DFT results

Calculations on TaK<sub>3</sub>TeSe<sub>3</sub> (#160) with r2SCAN+rVV10 yield an energy above hull of 3 meV/atom, a cohesive energy of 3.93 eV/atom, a density of 4.15 g/cm³ and a formation energy with spin-orbit coupling of -1.213 eV/atom.